transition-state theory on rev-vdW-DF2//r2SCAN+rVV10 run on β-phase Si3N4 (0001) facet with areal densities [Si-H] = 6.0 nm⁻² and [NH] = 6.0 nm⁻², reaction Si-H* + BuSH → Si-SBu* + H2 (BuSH = butanethiol), 10 Pa gas pressure, 1.50 nm² cell (remark: not checked against measurements) finished: log10 of the rate constant of desorption of the gaseous product in s⁻¹ (250 °C) = 12.8
r2SCAN ΔSCF on r2SCAN+rVV10 geometries run on low-cristobalite SiO2 (101) facet terminated by single silanols at 4.9/nm², F atom (bonded to B; F-B 1.37 Å; one of 2 alike) of intact adsorbed BF3, surface concentration Γ = 0.61 nm⁻² (remark: not checked against measurements) finished: core-level F 1s binding-energy shift (relative to F bonded to B in gaseous BF3) = -2.48 eV, initial-state part of the F 1s shift (relative to F bonded to B in gaseous BF3) = -1.25 eV, final-state (screening) part of the F 1s shift (relative to F bonded to B in gaseous BF3) = -1.23 eV
rev-vdW-DF2 run on reaction Ru(CH2CHCH2)(CH2CHCH)(cod)* → Ru(CH2CHCH2)(cod)* + CH2CHCH* on Ru(0001), cod: 1,5-cyclooctadiene finished: Ru-C distance in the transition state (breaking bond) = 2.96 Å, magnitude of the transition state's imaginary frequency (rigid slab) = 32 cm-1, net Bader charge on the adsorbate in the transition state = -0.86 e, zero-point correction to the forward barrier = -0.01 eV
DFT-PBEsol run on single Cu adatom on 3% biaxially tensile-strained Mo(110) (remark: not checked against measurements) finished: hopping diffusion barrier in the easiest direction = 0.290 eV
DFT-r2SCAN run on theta-TaN in P-6m2, No. 187, (Vac_{Ta}–Ge_{Ta}) defect complex, in the most stable geometry along its diffusion pathway (remark: not checked against measurements) finished: local moment on the solute = 0.0 μB, change in the total moment from the defect = 1.1 μB
PBEsol on HSE06 geometries run on wurtzite ZnO in P6_3mc, No. 186, (Vac_{Zn}–Si_{Zn}) defect complex, charge +2, spin 1, about Cs symmetry, nucleus: Zn with 4 O at 1.94 to 2.00 Å, 2.0 Å from the atom with the most spin, mean of 2 alike, the higher in isotropic coupling's size of 2 such (remark: the isotropic part lacks core polarization) finished: isotropic ⁶⁷Zn hyperfine coupling a = -8.01 MHz, axial ⁶⁷Zn hyperfine coupling b (A∥ = a + 2b) = -1.23 MHz
DFT-r2SCAN run on InGaZnO4 with an amorphous structure, Ga atom (bonded to 4 O; 3.75 Å from the defect) at interstitial H (charge -1; as H on metal; nearest metals Zn at 1.6 Å, Ga at 1.9 Å, Zn at 2.7 Å, Zn at 3.0 Å and Zn at 3.6 Å) (remark: not checked against measurements; a learned potential made the glass; usually not the lowest form at this charge; without the cell's charged background, about 0.2 eV higher per unit of positive charge; with the core hole its sign may differ) finished: initial-state Ga 1s binding-energy shift (relative to its element's mean in the defect-free film) = -0.22 eV, initial-state Ga 1s binding-energy shift (relative to the same atom without the defect) = -0.37 eV
vdW-DF2 run on 1,2,4-triazole adsorbed on bare RuO2(110), 0.85 intact molecules per nm² finished: shortest bond from adsorbate N to surface Ru = 2.19 Å